Calculated properties

crystal & space group & system & theory & remark & result \\
\hline
Cs2SnF6 & Fm-3m & - & TM & doubtful: it includes the strain energy of another functional's geometry & ΔE$_{f}$ -2.86 eV per atom \\
Ni$_{5}$Si & Cmmm, orthorhombic & ferromagnetically ordered & DFT (PBEsol) & - & electronic DOS in a window of about ±0.4 eV centered on the Fermi energy 1.186 states/eV per atom; spin polarisation of the electronic states near the Fermi level -7.94 %; maximum local spin moment 0.093 μB \\
Si$_{2}$SO$_{3}$ & C2, monoclinic & ordered, space group C2, 38% unlike pairs & SevenNet-l3i5 (machine-learned potential) & - & total energy with respect to the C2 configuration with 54% unlike-atom pairs -19.16 meV per atom \\
Sr3Bi2Se4Te2 & R-3m & - & SevenNet-l3i5+D3(BJ) (machine-learned potential) & - & B$_{0}$ 42 GPa \\
Y$_{3}$Ru$_{2}$In & P4/mmm, tetragonal & uniaxially strained by +2% along [100] & DFT (r2SCAN) & - & calculated energy band gap 0.00 eV \\
TaTiW$_{2}$ & Pm$\bar{3}$m, cubic & - & DFT (r2SCAN) & - & ΔE$_{f}$ 0.02 eV per atom \\
Mn2Ge & P63/mmc & - & mBEEF & - & calculated energy band gap 0.00 eV \\
Ba$_{4}$Al & I4/m, tetragonal & with the lattice vectors of Ba$_{4}$Ga & PET-OMAD-S (machine-learned potential) & - & elastic stiffness c44 11.34 GPa; Voigt-Reuss-Hill Poisson ratio ν$_{VRH}$ 0.211; polycrystalline longitudinal sound velocity 2.228 km s⁻¹; transverse acoustic velocity v$_{T}$ in polycrystalline form 1.348 km s⁻¹; Θ$_{D}$ (elastic) 123.2 K \\
In4Pd6SnPb & C2/m & +1% biaxial strain in the (100) plane & DFT (r2SCAN) & - & V/N 18.3 A^3/atom \\
V$_{5}$Si & Cmmm, orthorhombic & ε$_{biax}$ = +2% in the (001) plane & DFT (PBEsol) & - & V/N 13.0 A^3/atom \\
CdAl$_{2}$O$_{4}$ & Imma, orthorhombic & with the lattice vectors of CdFe$_{2}$O$_{4}$ & DFT (r2SCAN) & - & calculated E$_{g}$^dir 2.309 eV \\
CsRbNaAs & P6$_{3}$mc, hexagonal & at 4 gigapascals & hybrid DFT (HSE06) & - & m$_{e}$* 0.19 m_e \\
TiAg$_{2}$Al & Fm$\bar{3}$m, cubic & - & HSEsol & without LO-TO splitting & top zone-centre optical mode 242 cm⁻¹ \\
As$_{2}$SSe$_{2}$ & R$\bar{3}$m, rhombohedral & uniaxially strained by +1.2% along [11$\bar{2}$0] & PET-OMat-S+D3(BJ) (machine-learned potential) & - & V/N 21.8 A^3/atom \\
W$_{2}$Ta$_{3}$C$_{5}$ & R$\bar{3}$m, rhombohedral & - & PET-OMAD-S (machine-learned potential) & - & B$_{0}$ 328 GPa \\
BiAlO$_{3}$ & R3c, rhombohedral & with the lattice vectors of BiFeO$_{3}$ & DFT (PBEsol) & doubtful & hole effective mass (harmonic mean over directions) 2.416 m_e \\
Cd2Mg3S3Se2 & Imm2 & +0.8% biaxial strain in the (010) plane & hybrid DFT (HSE06) & - & calculated energy band gap 2.84 eV \\
ZrTa5C4 & P3m1 & - & DFT (LDA) & - & electronic DOS in a window of about ±0.2 eV centered on the Fermi energy 0.544 states/eV per atom \\
GeTiO$_{3}$ & P4mm, tetragonal & at 16 gigapascals & AM05 & - & calculated energy band gap 1.42 eV \\
Na$_{2}$Mg$_{2}$AsP & P$\bar{4}$m2, tetragonal & - & PET-OMAD-S (machine-learned potential) & - & B$_{0}$ 42 GPa \\
Ba$_{3}$Mg$_{4}$Zn$_{2}$Sb$_{6}$ & P31m, trigonal & uniaxially strained by -1.6% along [11$\bar{2}$0] & DFT (r2SCAN) & - & V/N 31.1 A^3/atom \\
SrCaPd$_{2}$Cd$_{4}$Si$_{2}$ & C2, monoclinic & - & DFT (r2SCAN) & - & V/N 21.8 A^3/atom \\
Cs$_{2}$LuScSe$_{4}$ & R$\bar{3}$m, rhombohedral & - & DFT (PBEsol) & - & Θ$_{D}$ (elastic) 225.2 K \\
8H-SiC & - & applied [11$\bar{2}$0]–[1$\bar{1}$00] shear of +3.6% & Tersoff (force field) & - & ΔE vs. the undeformed cell 7.544 meV per atom; τ$_{shear}$ 6.471 GPa \\